First-principles data

SnS (tin sulfide) (space group P2_1/m, monoclinic), (010)-plane biaxial strain: -1.5% by hybrid DFT (HSE06) -> maximum first-shell S–neighbour separation r_max 3.261 Å, (010) out-of-plane strain 0.708 %
C3H5NS2 (space group P-1), at 4.5 GPa by HSE06+D3 -> maximum first-shell S–neighbour separation r_max 1.794 Å, (V − V0)/V0 -19.53 %